Computed values

harmonic transition-state theory on RPBE//rev-vdW-DF2 predicts that BOC(CH3)(CHC(CH3)(O))* → acac* + B* on the Rh(100) surface (acac: acetylacetonate) has a log10 kf(200 °C) in s⁻¹ of 1.0, a log10 kf(300 °C) in s⁻¹ of 3.1, a log10 kf(400 °C) in s⁻¹ of 4.6 and a log10 of the reverse rate constant in s⁻¹ at 300 °C, per site at unit coverages of 4.8.